{"compound": "BaAl2As2", "space_group": "P21/c", "system": "neutral Ba vacancy, Ba-rich", "method": "r²SCAN+rVV10", "energy of formation with atoms fixed at their unrelaxed positions [eV]": 4.83, "total magnetic moment change ΔM [μB]": 0.0}
{"compound": "ZnBeSi2N4", "space_group": "No. 82", "system": "vacant Zn site (Va_{Zn}), in the growth that favours it most", "method": "r²SCAN with HSE06 band edges", "midgap formation energy [eV]": 3.91}